DFT results

- tetragonal BaCaAg₂Te₂F₂ [P4mm, #99]: HSE06 hybrid DFT atomic volume 23 Å^3/atom
- Ca2Pt3Sn [R-3m], Al substituting for Pt, 1 in 12: PET-OMat-S (machine-learned potential) energy of substitution 0.5 eV
- MgAg6Al [P4/mmm]: r2SCAN+rVV10 density of states within about 0.4 eV of the Fermi energy 0.268 states/eV per atom
- ScRhCoSi2 [I-4m2]: PET-OMat-S (machine-learned potential) lowest zone-center optical phonon frequency (negative if imaginary) 161.6 cm^-1
- Mg2ZnCdS3Se [P4/mmm]: r2SCAN meta-GGA density of states within about 0.4 eV of the Fermi energy 0.064 states/eV per atom, modulus of rigidity (Hill average) 47.11 GPa, E_VRH 118.3 GPa, stiffness matrix element C11 140.1 GPa, stiffness matrix element C12 50.73 GPa, stiffness matrix element C13 50.83 GPa
- tetragonal Ba₂TiSnO₆ [P4/mmm, #123]: r2SCAN+rVV10 E_f -3.1 eV per atom
- TaPt [P4/nmm]: r2SCAN meta-GGA density of states within about 0.4 eV of the Fermi energy 0.458 states/eV per atom
- AlB2-type ScB2 [P6/mmm], C substituting for B, 1 in 16: r2SCAN meta-GGA energy of substitution 0.5 eV
- hexagonal CaAuAs(112̄0) surface [P6̄m2, #187], 10.8 Å thick: HSE12s density of states within about 0.2 eV of the Fermi energy 0.189 states/eV per atom
- orthorhombic SrRhZn(110) surface [Pnma, #62], 7.7 Å thick: HSE06 hybrid DFT density of states within about 0.2 eV of the Fermi energy 0.406 states/eV per atom
- A15 Cr₃Rh [Pm3̄n, #223]: vdW-DF-cx density of states within about 0.4 eV of the Fermi energy 1.422 states/eV per atom
- RbKC2 [Pnma], (010) surface, 5.7 Å film: HISS theoretical E_g (direct) 3.856 eV